Simulation summary

Compound & Functional & Remark & Dissociation energy at 0 K [eV] \\
\hline
the gas-phase dissociation MnBr(CO)⁺ → MnBr⁺ + CO & ωB97M-V//ωB97X-D3(BJ) & not checked against measurements & 1.17 \\